| Formula | Space group | Case | Functional | Magnetic moment per atom [μ_B/atom] |
|---|---|---|---|---|
| orthorhombic FeMg$_2$O$_4$ | Cmmm | 120° spin spiral | DFT (LDA) | 0.00 |
| monoclinic CuF$_8$Sr$_2$ | C2/m | at the lattice parameters of Ca$_2$CuF$_8$ | DFT-HSE06 | 0.09 |